{"formula": "Sc2Ge", "sg": "P4/nmm", "xc": "vdW-DF3-opt2", "electronic DOS in a window of about ±0.2 eV centered on the Fermi energy [states/eV per atom]": 0.789}
{"formula": "chalcopyrite ZnSnP2", "sg": "I-42d", "case": "Cr substituting for Sn, 1 in 8", "xc": "DFT-r2SCAN", "cell length a [Å]": 5.627, "c [Å]": 11.21, "⟨d_NN⟩ (dopant site, 4-fold coordination) [Å]": 2.324, "volumetric strain based on volume per atom [%]": -1.870}
{"formula": "V", "case": "(111)-oriented film, roughly 8 Å in thickness, outermost V sites occupied by W", "xc": "DFT (LDA)", "E_vac − E_F [eV]": 4.39}
{"formula": "(10-11)-oriented Fe3Ge2 surface", "sg": "R-3m", "case": "film 12.5 angstroms in thickness", "xc": "DFT-PBEsol", "E_surf [J/m^2]": 1.72}